Al-rich planar antiphase boundary with habit plane (1 0 0) and shift vector 1/2[1 -1 1] in RuAl with the CsCl structure by RPBE (remark: not checked against measurements) -> γ_APB at μ_Al = μ_Al(elemental) -1.195 J m⁻²
the aqueous cleavage of the Hf-O bond of Hf(OH)3-OZr(OH)3 (a cluster model of doped or mixed HfO2) by H3PO4, 3 further explicit waters, etchant at 1 mol/L, an alternative to the lowest path found, a path on which the metal first binds the new group by LC-ωPBE-D3(BJ)/SMD//B3LYP-D4 (remark: this method missed its lab check; the metal has fewer neighbors than in many solids, so may react far more easily than its film; the metal may hold too few waters; ωB97M-V's barriers on metals are below measured ones; forms with a further bridge, which can be much lower, were left out) -> activation free energy at 25 °C (largest rise from the reactants or any earlier minimum) 84.9 kJ mol⁻¹
dissociative attachment process e + SnF2I → I⁻ + SnF2 in the gas phase by ωB97M-V//ωB97X-D3(BJ) (remark: not checked against measurements) -> Eth (thermochemical, 0 K) -2.48 eV
W(110), with half a layer of O in threefold hollows (2×1), etch step HCl(g) → Cl (on 3 W) + H (on 1 O) (HCl splitting its H-Cl bond, starting over W and O), 1.13 nm² cell by RPBE//r2SCAN+rVV10 (remark: not checked against measurements) -> binding energy of the reactant on the surface before reaction (negative if bound) 0.12 eV, energy of reaction, separated reactants to product -0.32 eV
reaction Co(tmeda)* → Co* + tmeda* on Co/Si-terminated CoSi(100), tmeda: tetramethylethylenediamine by optB88-vdW//rev-vdW-DF2 (remark: the same calculation in rev-vdW-DF2 missed its lab check; DFT didn't follow the whole path) -> activation barrier relative to the adsorbed reactant 1.28 eV
NiCl2(10-14) with one added NiCl2 unit, 1.44 nm² cell by r2SCAN+rVV10 -> HOMO level of the slab relative to vacuum -7.18 eV, conduction band minimum of the slab relative to vacuum -5.65 eV
Cu (111), bare, reaction [C4H9S]* + HfCpCl3 → Cl* + [C4H9S]Hf(C5H5)Cl2 (HfCpCl3 = trichloro(cyclopentadienyl)hafnium) at a full inhibitor layer of butanethiol (bound by BuSH → C4H9S* + ½ H2; 6.1 per nm²), less one molecule per cell,, 1.48 nm² cell, gas at 10 Pa by transition-state theory on r2SCAN+rVV10 (remark: not checked against measurements; from a constrained structure, not a true saddle; the top may be a constrained point on the way into the layer; with estimated vibrations) -> log10 of the site-normalised net rate (s⁻¹) at 150 °C, parallel reactions not considered -16.7, log10 of the site-normalised net rate (s⁻¹) at 250 °C, parallel reactions not considered -13.7, log10 of the site-normalised net rate (s⁻¹) at 350 °C, parallel reactions not considered -11.7
amorphous SiO2 surface with 4.1 OH groups per nm², band of the rock of CH3 bonded to Si (the 2nd highest in wavenumber of 3 such; one mode per cell) at the reacting site before the step O-H* + O-SiMe2(NMe2)* → (O)2SiMe2* + HNMe2 (earlier: SiMe2(NMe2)2 binds at O-H and loses NMe2 as HNMe2), 1.5 nm² cell by PBEsol (remark: not checked against measurements; one small patch, and a learned potential made the glass; rough, from few k-points) -> absolute IR intensity A per cell (E ∥ surface, both directions summed) 6.3 km/mol
Rb-Au compound Rb2Au3 (space group Immm, No. 71), r2SCAN structure, axes a < b < c by PBEsol + Boltzmann transport with a constant mean free path (remark: not checked against measurements) -> [ρ(B) − ρ(0)]/ρ(0) (orbital, B ⊥ J, mean of three axes, Bλ = 100 T nm) 1.0 %, [ρ(B) − ρ(0)]/ρ(0) (orbital, B ⊥ J, mean of three axes, Bλ = 1000 T nm) 25 %, ordinary (orbital) longitudinal magnetoresistance averaged over three axes at a field–mean-free-path product of 100 T nm 0.45 %, ordinary (orbital) longitudinal magnetoresistance averaged over three axes at a field–mean-free-path product of 1000 T nm 9.2 %
Ru (space group P63/mmc, No. 194), free-standing 1.07 nm thick (0001) film, 5 atomic layers, with 7.9 O atoms/nm² adsorbed in an ordered layer on the top face, 300 K, current along [1-100] by r²SCAN (remark: not checked against measurements) -> G_ball/W (ΔEF = -0.2 eV) 18.6 G₀/nm, G_ball/W (ΔEF = -0.1 eV) 18.3 G₀/nm, G_ball/W (ΔEF = +0.1 eV) 19.6 G₀/nm, G_ball/W (ΔEF = +0.2 eV) 20.3 G₀/nm
5-atom Ti cluster on the Al(111) surface, lowest form found, unreacted with the surface by RPBE (remark: the same calculation in r2SCAN+rVV10 missed its lab check; a larger cell may hold a lower, longer shape; rests on an intact structure that is metastable against reacting with the surface) -> Eb = [n E_adatom/slab − E_cluster/slab − (n − 1) E_slab]/n 0.98 eV, E_(N−1) + E1 − EN (adsorbed clusters and isolated adatom) 1.18 eV, formation energy per atom with respect to bulk metal 0.86 eV, cluster binding energy per atom with respect to atoms in vacuum (> 0 if bound) 3.95 eV
Cu2Al3 (space group P-3m1), jump of one host Cu atom into a neighboring Cu vacancy, 2.85 Å jump with fractional vector 0.33, 0.67, 0.32 by r2SCAN + a wind-force scattering model (remark: this method missed its lab check; another atom leaves its site on the way; the jump passes through an intermediate minimum) -> electron-wind parameter K = ρZ_wind for I ∥ jump vector, counted negative when the wind drives the atom along the electron flow -109 μΩ·cm, wind-force parameter K = Z*w ρ for c-axis current (negative when the electron wind pushes the atom along the electron flow) -110 μΩ·cm, electron-wind coefficient K, wind effective charge times resistivity, for current perpendicular to c (negative for a force along the electron flow) -108 μΩ·cm